Simulation summary

Crystal  System  Theory  Remark  Result
hydroxylated monoclinic HfO2(-111), with 2.3 terminal OH, 2.3 bridging OH and 2.3 H2O per nm²  surface O atom (bonded to 2 Hf, and to Hf of the adsorbate; 1.0 Å below the adsorbate-free surface's top heavy atom) beside reacted Hf(NMe2)4 (split into C6H19HfN3 (with H from the slab, on Hf and O) and C2H7N (with H from the slab, with no bond to the surface)), coverage 0.76 per nm²  r2SCAN ΔSCF on r2SCAN+rVV10 geometries  its lab check passed, but had no case like this; other products may be lower  core-level O 1s binding energy (from the vacuum level of the adsorbate-free surface, calibrated to one measured line) 534.63 eV; core-level O 1s binding-energy shift (relative to the substrate's own line) -0.11 eV; initial-state part of the O 1s shift (relative to the substrate's own line) -0.16 eV; final-state (screening) part of the O 1s shift (relative to the substrate's own line) 0.05 eV
α-cristobalite SiO2(101) with 4.9 single silanols per nm²  O atom (in C4H10GaO3; bonded to 2 O) of the adsorbed product of the step O-GaEt2* + O3 → O-GaEt(CH2CH2-OOOH)* (earlier: GaEt3 binds at O-H and loses Et as C2H6), coverage 0.61 per nm²  r2SCAN ΔSCF on r2SCAN+rVV10 geometries  its lab check passed, but had no case like this; the product may have lower forms; less sure, as electrons probably drifted into a level that the hole pulls down  core-level O 1s binding energy (from the vacuum level of the adsorbate-free surface, calibrated to one measured line) 540.41 eV; core-level O 1s binding-energy shift (relative to the substrate's own line) 2.44 eV; final-state (screening) part of the O 1s shift (relative to the substrate's own line) -0.52 eV